Task: estimate the r²SCAN+rVV10//rev-vdW-DF2 result for the reaction RuO4* → RuO3* + O* on Ru(0001) precovered with 9.8 O per nm² (1.02 nm² cell) (remark: this method puts whole depositions too far uphill).
Answer: reaction energy (each species adsorbed separately) -1.12 eV

Q: What does r²SCAN on r²SCAN+rVV10 geometries give for the reaction Y-O + H2O → Y-OH + H-O of one molecule with one Y-O bond in amorphous Y2O3 (at one 3.91 Å bond picked for a low transition state, with the attacked Y bonded to 5 O, and the leaving O to 3 Y at angles of 81°, 89° and 136° to the bond) (remark: the same calculation in r2SCAN+rVV10 missed its lab check on reaction energies; a learned potential made the glass; other bonds change too; the search is unsure in glasses with a metal; the molecule falls apart with no barrier; the attacked bond doesn't fully break; counted from a lower form of the glass)?
A: The reaction energy (from the free gas and the empty glass, negative if favourable) is -1.00 eV.

Q: What does optB88-vdW//rev-vdW-DF2 give for ScCp2Cl* + AlH(CH₃)₂* → ScCp2* + AlH(CH₃)₂Cl* on the Al/Sc-terminated Al₃Sc(111) surface (remark: this method puts whole depositions too far uphill)?
A: The reaction energy (each species adsorbed separately) is 0.12 eV.

Task: estimate the RPBE//rev-vdW-DF2 result for Al(CH₃)₂Cl(ads) → Al(CH₃)₂(ads) + Cl(ads) on the W(110) surface (remark: this method puts whole depositions too far uphill).
Answer: reaction energy (each species adsorbed separately) -0.31 eV

Q: What does r²SCAN+rVV10//rev-vdW-DF2 give for the surface reaction CH₃N(C)CH₂_ads → CH₃NC_ads + CH₂_ads at the Al/Co-terminated (110) surface of CoAl (remark: not checked against measurements; the slab's lower magnetic state isn't used)?
A: The reaction energy (each species adsorbed separately) is -0.55 eV.

Q: What does optB88-vdW//rev-vdW-DF2 give for N(CH₃)₃(ads) → CH₃N(CH₂)CH₃(ads) + H(ads) on Al-terminated Al₃Ti(110) (remark: not checked against measurements)?
A: The reaction energy (each species adsorbed separately) is 0.28 eV.

Q: What does rev-vdW-DF2 give for CNH(ads) → CN(ads) + H(ads) on Si-terminated NbSi₂(101̄2) (remark: not checked against measurements)?
A: The reaction energy (each species adsorbed separately) is 0.20 eV.

Q: What does r²SCAN+rVV10 give for the reaction HfCp(NMe2)3 → C11H22HfN3* + H* (by C-H scission; HfCp(NMe2)3 = (cyclopentadienyl)tris(dimethylamido)hafnium) at a full inhibitor layer of methanesulfonic acid (bound by MeSO3H → CH3SO3* + ½ H2; 5.4 per nm²) on bare Cu(111) (1.48 nm² cell) (remark: not checked against measurements; a spectator ligand has slipped on or left its metal; the inhibitors move aside, over an unknown barrier; the reference layer relaxed to a lower form)?
A: The reaction energy (from the separated reactants to the adsorbed products) is -0.08 eV.

Task: estimate the optB88-vdW//r²SCAN+rVV10 result for the reaction N-H* + Ru(PhEt)(Et-chd) → N-Ru(Et-chd)(PhEt·H)* (Ru(PhEt)(Et-chd) = (1-ethyl-1,4-cyclohexadiene)(ethylbenzene)ruthenium) at a full inhibitor layer of butanal (bound by butanal → C4H8O*; 0.9 per nm²) on a-Si₃N₄ with 4.3 NH₂/nm² and 4.3 NH/nm² (supercell area of 1.16 nm²) (remark: not checked against measurements; its edge-sharing tetrahedra may be unusually reactive; one patch of a glass that a learned potential made; the slab has a lower form).
Answer: reaction energy (from the separated reactants to the adsorbed products) -0.05 eV

Q: What does RPBE//rev-vdW-DF2 give for SiHCl(ads) → SiCl(ads) + H(ads) on Si-terminated Mo₅Si₃(110) (remark: not checked against measurements)?
A: The reaction energy (each species adsorbed separately) is -0.23 eV.

Q: What does r²SCAN+rVV10//rev-vdW-DF2 give for the reaction Mo(N(CH3)2)* → Mo* + N(CH3)2* on Si-terminated hexagonal MoSi2(10-11) (remark: this method puts whole depositions too far uphill)?
A: The reaction energy (each species adsorbed separately) is 0.62 eV.

Task: estimate the optB88-vdW//rev-vdW-DF2 result for the detachment of the hexafluoroacetylacetonato ligand from Rh(hfac)(CO)₂ to form Rh(CO)₂ on Rh(211) (reactant and both products adsorbed) (hfac: hexafluoroacetylacetonate) (remark: this method puts whole depositions too far uphill).
Answer: reaction energy (each species adsorbed separately) -0.34 eV

Task: estimate the rev-vdW-DF2 result for aluminum–ligand bond scission Al(CH₃CH(CH₂)CH₃)Cl₂* → AlCl₂* + CH₃CH(CH₂)CH₃* on Al/Ni-terminated NiAl(110) (remark: this method puts whole depositions too far uphill).
Answer: reaction energy (each species adsorbed separately) 0.55 eV

Q: What does RPBE//rev-vdW-DF2 give for the reaction Al(acac)(CH3)2* → Al(CH3)2* + acac* on Mo(321) (acac: acetylacetonate) (remark: this method puts whole depositions too far uphill)?
A: The reaction energy (each species adsorbed separately) is 0.01 eV.

Task: estimate the rev-vdW-DF2 result for CF₃CHO(ads) → CF₃CO(ads) + H(ads) on the Ir(111) surface (remark: not checked against measurements).
Answer: reaction energy (each species adsorbed separately) -0.53 eV

Q: What does rev-vdW-DF2//r²SCAN+rVV10 give for the reaction O-H* + HfCl4 → O-HfCl3* + HCl at a full inhibitor layer of (3-aminopropyl)triethoxysilane (bound by APTES + H* → SiC7H18NO2* + C2H6O; 1.4 per nm²) on amorphous SiO₂ surface with an OH density of 4.1 nm⁻² (supercell area of 1.45 nm²) (remark: not checked against measurements; one patch of a glass that a learned potential made; the slab has a lower form)?
A: The reaction energy (from the separated reactants to the separated products) is -0.36 eV.

Task: estimate the r²SCAN+rVV10 result for the reaction SbH3(g) → SbH2* + H* (dissociative adsorption) at two neighbouring rebonded atoms at a step's foot (bare Si and bare Si) on otherwise H-covered Si(001)-2×1 with rebonded SB steps (4.73 nm² cell) (remark: not checked against measurements).
Answer: reaction energy (from the separated reactants to the product) -2.86 eV

Q: What does optB88-vdW//rev-vdW-DF2 give for the surface reaction MoCl₅(ads) + H(ads) → MoCl₄(ads) + HCl(ads) on Mo/N-terminated β-Mo₂N(001) (remark: this method puts whole depositions too far uphill)?
A: The reaction energy (each species adsorbed separately) is 0.89 eV.

Q: What does rev-vdW-DF2 give for CHNCHC* → CCHNC* + H* on Co/Si-terminated CoSi(100) (remark: not checked against measurements)?
A: The reaction energy (each species adsorbed separately) is 0.49 eV.

Task: estimate the r²SCAN+rVV10 result for the reaction [C4H7O]* + HfCl4 → Cl* + [C4H7O]HfCl3* at a full inhibitor layer of butanal (bound by butanal → C4H7O* + ½ H2; 5.6 per nm²) on clean TiN(100) (supercell area of 1.78 nm²) (remark: not checked against measurements; in the adsorbed product the ligand only bridges to the surface).
Answer: reaction energy (from the separated reactants to the adsorbed products) -0.09 eV

Task: estimate the optB88-vdW//r²SCAN+rVV10 result for the reaction O-[C5H13O2Si]* + MoO2Cl2 → O-MoOCl2(O[C5H13O2Si])* at a full inhibitor layer of trimethoxy(propyl)silane (bound by Si(nPr)(OMe)3 + H* → SiC5H13O2* + CH4O; 2.0 per nm²) on amorphous TiO₂ surface with an OH density of 4.1 nm⁻² (supercell area of 1.46 nm²) (remark: not checked against measurements; one patch of a glass that a learned potential made).
Answer: reaction energy (from the separated reactants to the adsorbed products) -0.60 eV

Q: What does r²SCAN+rVV10 give for the reaction O-H* + HBpin → O-B(pin)* + H2 (HBpin = pinacolborane) on amorphous Al₂O₃ surface with an OH density of 7.2 nm⁻² (supercell area of 1.11 nm²) (remark: not checked against measurements; one patch of a glass that a learned potential made; other bonds change too; the slab has a lower form)?
A: The reaction energy (from the separated reactants to the adsorbed products) is -1.73 eV, the reaction energy (from the separated reactants to the separated products) is -1.62 eV and the desorption energy of the gaseous product is 0.10 eV.

Task: estimate the rev-vdW-DF2 result for the dissociation of adsorbed CH₂OH into adsorbed CH₂ and OH on the Si-terminated (112) surface of tetragonal WSi₂ (remark: not checked against measurements; the surface itself rearranges).
Answer: reaction energy (each species adsorbed separately) -1.44 eV

Task: estimate the r²SCAN+rVV10//rev-vdW-DF2 result for CH₃CCCCH₃* → CH₃CCCCH₂* + H* on Al/Rh-terminated RhAl(110) (remark: not checked against measurements).
Answer: reaction energy (each species adsorbed separately) -0.15 eV